Formula & Space group & Theory & Shear modulus [GPa] & Modulus of elasticity in tension [GPa] \\
\hline
PbBi8Se & #44 & r2SCAN+rVV10 & 17 & 45 \\